First-principles data

formula, symmetry, system, method, remark, result
monoclinic hafnia, "P2₁/c, No. 14", "Sr_Hf–Al_Hf, in its lowest form at each charge", DD-r2SCAN, not checked against measurements, "relaxation volume in charge state -3 with the Fermi level at the valence band maximum 13.2 Å3; charge-state -3 relaxation volume, Fermi level pinned to the conduction band edge 9.5 Å3; formation energy shift per percent of tensile biaxial (001) strain, q = -3, at E_F = E_V -183 meV/%; ∂E_form/∂ε for [100] uniaxial loading with free lateral relaxation, tensile strain positive, charge -3, Fermi energy at the VBM -207 meV/%"
monoclinic gallium(III) oxide, -, "Sn_Ga–Fe_Ga, in its lowest form at each charge", HSE06 hybrid DFT, not checked against measurements, relaxation volume in charge state 0 10.7 Å3
diamond-cubic germanium, "Fd-3m, No. 227", "V_Ge–In_Ge, in its lowest form at each charge", DD-r2SCAN, the spin is unsure, "relaxation volume in charge state -1 with the Fermi level at the valence band maximum -15.7 Å3; charge-state -1 relaxation volume, Fermi level pinned to the conduction band edge -23.4 Å3; formation energy shift per percent of tensile biaxial (001) strain, q = -1, at E_F = E_V 94 meV/%; lowest slope of formation energy vs. tensile strain among defect orientations, uniaxial stress along [110], charge -1, Fermi level at the valence band maximum -6 meV/%; upper limit over orientations of the formation energy vs. tensile strain slope, uniaxial stress along [110], charge -1, Fermi energy at the valence band edge 99 meV/%"
wurtzite AlN, P63mc, "Hf on Al's site next to S on N's site, in its lowest form at each charge", HSE06 hybrid DFT, not checked against measurements, "relaxation volume in charge state +1 with the Fermi level at the valence band maximum 20.6 Å3; charge-state +1 relaxation volume, Fermi level pinned to the conduction band edge 27.5 Å3; formation energy shift per percent of tensile biaxial (001) strain, q = +1, at E_F = E_V -376 meV/%; lowest slope of formation energy vs. tensile strain among defect orientations, uniaxial stress along [100], charge +1, Fermi level at the valence band maximum -154 meV/%; upper limit over orientations of the formation energy vs. tensile strain slope, uniaxial stress along [100], charge +1, Fermi energy at the valence band edge -123 meV/%"
ZnTe, F-43m, "Ti on Zn's site, in its lowest form at each charge", HSE06 hybrid DFT, not checked against measurements, "relaxation volume in charge state +1 with the Fermi level at the valence band maximum 12.5 Å3; charge-state +1 relaxation volume, Fermi level pinned to the conduction band edge 30.0 Å3; lower bound over defect orientations of the formation energy change per unit tensile biaxial strain in the (001) plane, charge +1, Fermi level at VBM -40 meV/%; biaxial strain coefficient of the defect formation energy ((001) plane, tensile positive), highest value over all orientations, charge state +1, Fermi energy at the valence-band edge -23 meV/%; lowest slope of formation energy vs. tensile strain among defect orientations, uniaxial stress along [110], charge +1, Fermi level at the valence band maximum -20 meV/%; upper limit over orientations of the formation energy vs. tensile strain slope, uniaxial stress along [110], charge +1, Fermi energy at the valence band edge -11 meV/%"
α-quartz SiO2, P3221, "As on Si's site next to Mg on Si's site, in its lowest form at each charge", HSE06 hybrid DFT, not checked against measurements, relaxation volume in charge state 0 21.8 Å3
RuTi, Pm-3m, "N trapped at a vacancy of Ti, N next to 1 Ru and 4 Ti, one Ru atom moved from its own site to a site of Ti", r2SCAN meta-GGA, "rough, from a coarse k-mesh", Ω_rel -2.1 Å3
wurtzite beryllium oxide, "P6₃mc, No. 186", "Li_Be–Li_Be, in its lowest form at each charge", DD-r2SCAN, not checked against measurements, "relaxation volume in charge state +1 with the Fermi level at the valence band maximum 11.9 Å3; charge-state +1 relaxation volume, Fermi level pinned to the conduction band edge 20.1 Å3; formation energy shift per percent of tensile biaxial (001) strain, q = +1, at E_F = E_V -176 meV/%; lowest slope of formation energy vs. tensile strain among defect orientations, uniaxial stress along [100], charge +1, Fermi level at the valence band maximum -132 meV/%; upper limit over orientations of the formation energy vs. tensile strain slope, uniaxial stress along [100], charge +1, Fermi energy at the valence band edge 44 meV/%"
4H-silicon carbide, -, "Cᵢ–Mg_Si, in its lowest form at each charge", DD-r2SCAN, not checked against measurements, "relaxation volume in charge state 0 17.4 Å3; rate of change of formation energy with (001) in-plane biaxial tensile strain at charge 0 -463 meV/%; strain sensitivity of the defect formation energy under [100] uniaxial tensile stress, signed minimum over orientations (q = 0) -291 meV/%; dE_f/dε for uniaxial stress ∥ [100] (ε > 0 in tension, q = 0, max. over orientations) -120 meV/%"
α-Al2O3, R-3c, "C on O's site next to Si on Al's site, in its lowest form at each charge", HSE06 hybrid DFT, not checked against measurements, "relaxation volume in charge state -1 with the Fermi level at the valence band maximum 4.9 Å3; charge-state -1 relaxation volume, Fermi level pinned to the conduction band edge -3.3 Å3; formation energy shift per percent of tensile biaxial (001) strain, q = -1, at E_F = E_V -219 meV/%; lowest slope of formation energy vs. tensile strain among defect orientations, uniaxial stress along [100], charge -1, Fermi level at the valence band maximum -90 meV/%; upper limit over orientations of the formation energy vs. tensile strain slope, uniaxial stress along [100], charge -1, Fermi energy at the valence band edge -57 meV/%"
rock-salt TaC, Fm-3m, Nb on Ta's site, DFT (PBEsol), not checked against measurements, "Ω_rel 0.2 Å3; biaxial strain coefficient of the formation energy, (001) plane, tensile strain positive -6 meV/%; strain coefficient of the formation energy for uniaxial stress along [100], tension positive -3 meV/%"
zinc blende indium phosphide, "F-43m, No. 216", "Fe_In, in its lowest form at each charge", r2SCAN meta-GGA, -, "relaxation volume in charge state -1 with the Fermi level at the valence band maximum -13.9 Å3; charge-state -1 relaxation volume, Fermi level pinned to the conduction band edge -27.6 Å3; formation energy shift per percent of tensile biaxial (001) strain, q = -1, at E_F = E_V 54 meV/%; ∂E_form/∂ε for [110] uniaxial loading with free lateral relaxation, tensile strain positive, charge -1, Fermi energy at the VBM 27 meV/%"
BN (boron nitride), "F-43m, No. 216", "Mg_B–C_N, in its lowest form at each charge", DD-r2SCAN, not checked against measurements, "relaxation volume in charge state -1 with the Fermi level at the valence band maximum 11.7 Å3; charge-state -1 relaxation volume, Fermi level pinned to the conduction band edge 11.1 Å3; formation energy shift per percent of tensile biaxial (001) strain, q = -1, at E_F = E_V -469 meV/%; lowest slope of formation energy vs. tensile strain among defect orientations, uniaxial stress along [110], charge -1, Fermi level at the valence band maximum -263 meV/%; upper limit over orientations of the formation energy vs. tensile strain slope, uniaxial stress along [110], charge -1, Fermi energy at the valence band edge -211 meV/%"
ZrSiO4, I41/amd, "interstitial W, in the lowest form on its migration path", HSE06 hybrid DFT, not checked against measurements, "relaxation volume in charge state +2 with the Fermi level at the valence band maximum 13.8 Å3; charge-state +2 relaxation volume, Fermi level pinned to the conduction band edge 22.6 Å3"
diamond cubic Si, Fd-3m, "Ga on Si's site next to Pt on Si's site, in its lowest form at each charge", DD-r2SCAN, -, "relaxation volume in charge state 0 1.9 Å3; biaxial strain coefficient of the defect formation energy ((001) plane, tensile positive), lowest value over all orientations, charge state 0 -56 meV/%; maximum dE_f/dε over defect orientations for biaxial tensile strain in the (001) plane, charge state 0 6 meV/%; strain sensitivity of the defect formation energy under [110] uniaxial tensile stress, signed minimum over orientations (q = 0) -77 meV/%; dE_f/dε for uniaxial stress ∥ [110] (ε > 0 in tension, q = 0, max. over orientations) 25 meV/%"
rutile germania, "P4₂/mnm, No. 136", "Ga_Ge–Ga_Ge, in its lowest form at each charge", HSEsol, not checked against measurements, relaxation volume in charge state 0 6.9 Å3
beta-silicon nitride, "P6₃/m, No. 176", "Mg_Si–Hf_Si, in its lowest form at each charge", r2SCAN meta-GGA, not checked against measurements, "relaxation volume in charge state -1 with the Fermi level at the valence band maximum 19.8 Å3; charge-state -1 relaxation volume, Fermi level pinned to the conduction band edge 17.5 Å3"
zinc-blende ZnSe, F-43m, "vacancy of Zn next to a vacancy of Zn, in its lowest form at each charge", r2SCAN meta-GGA, the pair may not be bound; not checked against measurements, "relaxation volume in charge state -4 with the Fermi level at the valence band maximum -17.6 Å3; charge-state -4 relaxation volume, Fermi level pinned to the conduction band edge -59.7 Å3; lower bound over defect orientations of the formation energy change per unit tensile biaxial strain in the (001) plane, charge -4, Fermi level at VBM 55 meV/%; biaxial strain coefficient of the defect formation energy ((001) plane, tensile positive), highest value over all orientations, charge state -4, Fermi energy at the valence-band edge 68 meV/%; lowest slope of formation energy vs. tensile strain among defect orientations, uniaxial stress along [110], charge -4, Fermi level at the valence band maximum 28 meV/%; upper limit over orientations of the formation energy vs. tensile strain slope, uniaxial stress along [110], charge -4, Fermi energy at the valence band edge 39 meV/%"
zinc blende ZnS, -, "Na_Zn–Ag_Zn, in its lowest form at each charge", r2SCAN meta-GGA, the pair may not be bound; not checked against measurements, "relaxation volume in charge state -2 with the Fermi level at the valence band maximum 19.2 Å3; charge-state -2 relaxation volume, Fermi level pinned to the conduction band edge 0.5 Å3; lower bound over defect orientations of the formation energy change per unit tensile biaxial strain in the (001) plane, charge -2, Fermi level at VBM -84 meV/%; biaxial strain coefficient of the defect formation energy ((001) plane, tensile positive), highest value over all orientations, charge state -2, Fermi energy at the valence-band edge -60 meV/%; lowest slope of formation energy vs. tensile strain among defect orientations, uniaxial stress along [110], charge -2, Fermi level at the valence band maximum -44 meV/%; upper limit over orientations of the formation energy vs. tensile strain slope, uniaxial stress along [110], charge -2, Fermi energy at the valence band edge -21 meV/%"